Computed values

crystal, space group, method, energy of formation [eV/atom]
Au₄PdSn₃, Pmm2, PBEsol, -0.1
InGa₂P₂As, I-4m2, r²SCAN, -0.4
Ca3PCl3, Cmmm, PET-OMat-S (machine-learned potential), -2.1
GaAlS₂, Pnma, PET-OMat-S (machine-learned potential), -0.8
SrGeBr, R-3m, r²SCAN, -1.5
CoAgNi4Ga2, I4/mmm, r²SCAN+rVV10, -0.1
MgLa3O, Pm-3m, r²SCAN, -1.3
Sc₂TiGeC, P4/mmm, HSE06, -0.8